Calculated properties

## GaAs (gallium(III) arsenide), defect pair of oxygen on the arsenic site and a hydrogen interstitial, 0 charge state, C_3v configuration
HSE06 at r²SCAN's lattice results
remark: the cell may be too small
length of the H–Ga bond at the defect center in a supercell of 64 lattice sites with single-k-point sampling: 1.539 Å
average O–Ga bond length (3 bonds of the defect O, 64-site supercell, single k-point): 1.992 Å